Computed values

According to GGA-PBEsol, a neutral interstitial hydrogen atom in tetragonal GaMgN (P4/nmm) (supercell size: 24 atoms) has a largest displacement of a host atom of 0.304 angstrom.